| Compound | Symmetry | System | Method | Remark | Result |
|---|---|---|---|---|---|
| L12 Fe3Ga | - | +0.75% uniaxial deformation along [111] | HISS | doubtful: the cells may be in different spin or electronic states, so their differences needn't come from the stated change | magnetic moment 2.03 μB per atom |
| Co2PdFe4 | I4mm, #107 | - | r2SCAN | - | atomic volume 12.1 Å³/atom |